Calculations on Sc2NbRu3 (Cmmm) with r2SCAN yield a colour CIELAB (L*) of 78, a colour CIELAB (a*) of 0.00, a colour CIELAB (b*) of 0.00 and a colour CIELAB (C*) of 0.00.

Calculations on CaF (P4/nmm) with r²SCAN+rVV10 yield a colour CIELAB (L*) of 78, a colour CIELAB (a*) of -2, a colour CIELAB (b*) of 34 and a colour CIELAB (C*) of 34.